Computed values

crystal, symmetry, system, method, work function φ [eV]
Pt4Cu, R-3m, "(10-11) surface, 9.4 Å film", r²SCAN, 5.42
Sc6CN2, C2/m, "(100) face, film thickness 6.9 Å", HSE, 2.49
Ag2Te2Se, C2/m, "(100) face, film thickness 3.5 Å", mBEEF, 5.24
Ni3Au2In2, R-3m, "(0001) face, film thickness 13.3 Å", r²SCAN, 4.51
LaTiGe, P4/nmm, "(100) face, film thickness 8.2 Å", GGA-PBEsol, 3.07
NbPt2, I4/mmm, "(110) face, film thickness 11.9 Å", r²SCAN, 4.84
Sc3Ru2Ir, -, "film, in (10-10) orientation,, ~8 Å thick ({211} of the parent cubic lattice), outermost Ir replaced by Rh", GGA-PBEsol, 3.74
YCoAl2, -, "(001) film, about 14 Å thick, with Si for the outermost Al", BEEF-vdW, 4.52